Computed values

crystal  case  method  remark  result
saddle point for the gas-phase HfI4 + HBr → HfBrI3 + HI protonolysis reaction  on the singlet potential energy surface  ωB97X-D3(BJ)  -  length of the Hf-I bond being cleaved 2.90 angstrom; Mayer bond order (MBO) of the Hf–I bond being broken 0.64; length of the H-Br bond being cleaved 1.73 angstrom; Mayer bond order (MBO) of the H–Br bond being broken 0.41; bond-forming Hf···Br distance 2.69 angstrom; Mayer bond order of the forming Hf-Br bond 0.65
gas-phase reaction HfI4 + cyclo[OSiH2OSiH2OSiH2OSiH2] → Hf(OSiH2OSiH2OSiH2OSiH2I)I3  second reactant: a molecular model of a siloxane ring of four Si; surface modeled: silica  ωB97X-D3(BJ)  the new group bends back onto the metal, which a surface may not allow  r_Hf–I (broken bond, product geometry) 5.47 angstrom; BO_Mayer(Hf–I) of the broken bond in the product 0.00